Calculated properties

## Rh-Ni compound RhNi (P$\bar{6}$m2, #187)
LDA (VWN) results
DOS within ~0.4 eV of E$_F$: 1.627 states/eV per atom
electron spin polarization in an energy window around E$_F$: -21.47 %
largest local spin magnetic moment μ$_{spin}$: 0.805 μB

## Ag-Co-Al compound AgCoAl (I4mm, #107), neutral cobalt-site vacancy, cell size N$_{atoms}$ = 27
GGA-PBEsol results
DOS within ~0.4 eV of E$_F$: 0.628 states/eV per atom

## yttrium iron silicide YFe$_2$Si$_2$ (I4/mmm, #139), (100)-oriented surface, 7.8 Å thick layer
GGA-PBE results
remark: doubtful: it includes the strain energy of another functional's geometry
E$_{surf}$: 2.35 J/m²

## sodium manganese chloride Na$_2$MnCl$_4$ (Pbam, #55), neutral chlorine-site vacancy (4-fold site), cell size N$_{atoms}$ = 28
GGA-PBE results
total magnetization of the cell: 19 μB
largest local spin magnetic moment μ$_{spin}$: 4.558 μB

## Si$_2$CGe (R3m, #160)
DFT-LDA results
DOS within ~0.4 eV of E$_F$: 0.111 states/eV per atom

## rucklidgeite (PbBi2Te4) (R-3m), sheet, 1 layer
optB88-vdW results
electron affinity: 4.58 eV

## rutile (TiO$_2$), (001)-oriented surface, 5.9 Å thick layer
GGA-PBE results
E$_{surf}$: 0.88 J/m²
measured: TiO2 (rutile, P42/mnm): mean surface energy 2.2 J/m² (anhydrous surface)

## scandium indium aluminum nitride Sc$_3$InAlN$_5$ (Imm2, #44)
GGA-PBEsol results
theoretical E$_g$^dir: 0.992 eV

## Li2Ag4SnGe (R-3m), neutral Li-on-Ge antisite, 32-atom cell, from the pure elements
PET-OMAD-S (machine-learned potential) results
E$_{form}$: -0.12 eV

## hafnium selenide HfSe$_2$ (P6$_3$/mmc, #194), sheet, thickness of 2 layers
PBE+D3(BJ) results
average nearest-neighbor distance ⟨d$_{NN}$⟩: 2.688 Å
thickness between the outermost atoms: 9.797 Å
mean interlayer distance: 6.431 Å

## MoP (P-6m2), (11-20) surface, 8.0 Å film
GGA-PBE results
remark: doubtful: it includes the strain energy of another functional's geometry
E$_{surf}$: 2.41 J/m²

## theta-Al$_2$O$_3$(100) surface, 17.4 Å thick layer
PW91 results
E$_{surf}$: 0.85 J/m²
measured: Al2O3 (phase not stated): mean surface energy 0.905 J/m² (polycrystal)

## In$_4$P$_3$Sb (I$\bar{4}$2m, #121), neutral phosphorus-site vacancy (site 2 of 2), 32-atom host supercell, chemical potentials taken from the elemental phases
GGA-PBEsol results
E$_{form}$: 2.17 eV

## chromium titanium zirconium nitride CrTi$_5$ZrN$_7$ (I4mm, #107), iron-on-titanium substitution (site 5 of 5), 20% Fe doping
GGA-PBEsol results
a-axis length: 3.006 Å
unit cell dimension c: 29.38 Å
average distance from the dopant site to its 6 nearest neighbors: 2.076 Å
volume change per atom: -1.532 %

## Bi$_2$O$_2$Se(101) surface (I4/mmm, #139), 11.2 Å thick layer
PBE+D3(BJ) results
ionization potential: 4.56 eV
measured: Bi2O2Se (I4/mmm): ionisation energy 5.1 eV (n-type, valence band level)

## ZrTiSeS$_5$ (Pm, #6), sheet, 1L
PBE+D3(BJ) results
energy of cleavage: 0.42 J/m²

## Ti-Ga compound Ti$_2$Ga (P6$_3$/mmc, #194)
DFT-LDA results
DOS within ~0.4 eV of E$_F$: 1.101 states/eV per atom

## Cd2SeTe (P3m1), (11-20) surface, 6.8 Å film
RPBE results
electron affinity: 3.81 eV

## BaSnF4 (P4/nmm), sheet, 2 layers
r²SCAN+D3(BJ) results
theoretical E$_g$^dir: 3.813 eV

## strontium cobalt hydride Sr$_2$CoH$_6$ (Fm$\bar{3}$m, #225), (111)-oriented surface, 4.3 Å thick layer
GGA-PBE results
E$_{surf}$: 0.50 J/m²

## YScCl6 (R3)
GGA-PBE results
directionally averaged hole effective mass (harmonic mean): 1.442 mₑ

## tin germanide SnGe$_3$ (R3m, #160), (11$\bar{2}$0)-oriented surface, d$_{slab}$ = 4.2 Å, hydrogen termination
GGA-PBE results
centre-to-centre vertical distance between the film's highest and lowest atoms other than hydrogen: 2.174 Å
closest contact distance among atoms other than hydrogen: 2.463 Å

## CsCl-type RuSi (Pm-3m), Ga substituting for Si, 1 in 16
PW91 results
DOS within ~0.4 eV of E$_F$: 0.153 states/eV per atom

## Mo$_4$S$_3$Te$_5$ (Pm, #6), neutral interstitial molybdenum, 24-atom host supercell, chemical potentials taken from the elemental phases
GGA-PBEsol results
remark: doubtful: it includes the strain energy of another functional's geometry
E$_{form}$: 3.14 eV

## TiAu2 (I4/mmm), (001) surface, 4.2 Å film
r²SCAN results
theoretical band gap: 0.00 eV

## hafnium niobium vanadium carbide HfNb$_2$VC$_4$ (R3m, #160), (11$\bar{2}$0)-oriented surface, 6.3 Å thick layer
r²SCAN results
DOS within ~0.2 eV of E$_F$: 0.421 states/eV per atom

## Mo(110) surface (Im$\bar{3}$m, #229), 15.4 Å thick layer
GGA-PBEsol results
remark: doubtful: it includes the strain energy of another functional's geometry
E$_{surf}$: 3.20 J/m²
measured: Mo (Im-3m): mean surface energy 1.96 J/m² (at melting point)

## Nb$_4$AlC$_3$ MAX phase, hafnium-on-niobium substitution (3-fold site), 12.5% Hf doping
GGA-PBE results
a-axis length: 3.156 Å
unit cell dimension c: 24.43 Å
average distance from the dopant site to its 3 nearest neighbors: 2.227 Å
volume change per atom: 1.330 %

## In$_2$Ga$_2$PSb$_3$ (Pmm2, #25)
PBEsol+D3(BJ) results
DOS within ~0.4 eV of E$_F$: 0.072 states/eV per atom

## indium gallium aluminum arsenide In$_2$GaAlAs$_4$ (R3m, #160), neutral aluminum-site vacancy, cell size N$_{atoms}$ = 32
optB88-vdW results
theoretical gap between the highest occupied and lowest unoccupied levels: 0.000 eV

## HfSeTe (P3m1)
PBE+D3(BJ) results
a-axis length: 3.796 Å
unit cell dimension c: 19.13 Å

## zinc-blende SiC, antimony-on-silicon substitution, 1-in-27 replacement
TASK results
remark: doubtful
total magnetization of the cell: 0.325 μB
largest local spin magnetic moment μ$_{spin}$: 0.005 μB